DFT results

According to DFT-PBEsol, (0001) cleavage with S replacing Co atoms at the fracture plane in Co (P6_3/mmc) (4.78 S per nm² or 1 per 4 primitive cells of the plane, neutral cell, cut between atomic planes 1.98 Å apart) has a largest atomic magnetic moment (at a rigid opening of 0.25 Å) of 1.69 μB, a largest atomic magnetic moment (at a rigid opening of 0.45 Å) of 1.71 μB, a largest atomic magnetic moment (at a rigid opening of 0.5 Å) of 1.72 μB, a largest atomic magnetic moment (at a rigid opening of 0.65 Å) of 1.73 μB, a largest atomic magnetic moment (at a rigid opening of 0.9 Å) of 1.75 μB and a largest atomic magnetic moment (at a rigid opening of 1.4 Å) of 1.76 μB.